{"formula": "ZrHfCN", "sg": "P3m1", "xc": "r2SCAN+SOC", "N(E) within ~0.4 eV of E_F [states/eV per atom]": 0.221}
{"formula": "Mo3W2Nb2C7", "sg": "P3m1", "case": "P at the C position (site 1 of 7), 4.76% P substitution", "xc": "PBEsol", "N(E) within ~0.4 eV of E_F [states/eV per atom]": 0.346}
{"formula": "Pt2Cu3", "sg": "Pm", "case": "neutral Pt-on-Cu antisite (site 1 of 6), 30-atom cell", "xc": "r2SCAN", "N(E) within ~0.4 eV of E_F [states/eV per atom]": 0.580}
{"formula": "PtPd2Te6", "sg": "P-3m1", "xc": "r2SCAN+SOC", "N(E) within ~0.4 eV of E_F [states/eV per atom]": 0.447}
{"formula": "Hf5AgSn3", "sg": "P63/mcm", "case": "Ti substituting for Hf (7-fold site), 1 in 20", "xc": "HSE06", "N(E) within ~0.4 eV of E_F [states/eV per atom]": 0.528}
{"formula": "YRhAu2", "sg": "P4/mmm", "case": "neutral Au vacancy, 32-atom cell", "xc": "r2SCAN-L", "N(E) within ~0.4 eV of E_F [states/eV per atom]": 0.189}
{"formula": "Mo3Si4C7", "sg": "R3m", "xc": "r2SCAN-L", "N(E) within ~0.4 eV of E_F [states/eV per atom]": 0.364}
{"formula": "Ti4O5", "sg": "I4/m", "case": "C substituting for O (5-fold site), 5% C", "xc": "r2SCAN", "N(E) within ~0.4 eV of E_F [states/eV per atom]": 0.403}
{"formula": "InAlAu2Ti2", "sg": "Amm2", "xc": "r2SCAN", "remark": "doubtful: the average over energy may be far from the value at the Fermi level itself, and can even change the other way", "N(E) within ~0.4 eV of E_F [states/eV per atom]": 0.792}
{"formula": "CoTlF6", "sg": "R-3", "case": "Ir at the Co position, 1 of 4 replaced", "xc": "vdW-DF-C09", "N(E) within ~0.4 eV of E_F [states/eV per atom]": 0.531, "near-E_F spin polarization [%]": -78.91, "total spin moment per cell [μB]": 11.87, "maximum local spin moment [μB]": 2.918}
{"formula": "Al3Ni2Mn", "sg": "P4/mmm", "case": "Tl at the Al position (13-fold site), 1 of 12 replaced", "xc": "r2SCAN+rVV10", "N(E) within ~0.4 eV of E_F [states/eV per atom]": 0.440, "near-E_F spin polarization [%]": -1.46, "total spin moment per cell [μB]": 12.22, "maximum local spin moment [μB]": 3.303}
{"formula": "In12YCa3", "sg": "P4/mmm", "xc": "r2SCAN", "remark": "doubtful", "N(E) within ~0.4 eV of E_F [states/eV per atom]": 0.446}
{"formula": "Zr3CoGe2", "sg": "Pnma", "xc": "r2SCAN", "N(E) within ~0.4 eV of E_F [states/eV per atom]": 0.643}
{"formula": "Sn2Sc4S7N", "sg": "Fmm2", "case": "closely spaced dopants", "xc": "LDA", "remark": "doubtful: the average over energy may be far from the value at the Fermi level itself, and can even change the other way", "N(E) within ~0.4 eV of E_F [states/eV per atom]": 0.294}
{"formula": "AlZn3", "sg": "I4/mmm", "case": "Ge at the Al position, 1 of 8 replaced", "xc": "HISS", "N(E) within ~0.4 eV of E_F [states/eV per atom]": 0.276}
{"formula": "Ni3Fe2Mn2", "sg": "R3m", "xc": "PBEsol", "N(E) within ~0.4 eV of E_F [states/eV per atom]": 1.469, "near-E_F spin polarization [%]": -4.48, "maximum local spin moment [μB]": 1.939}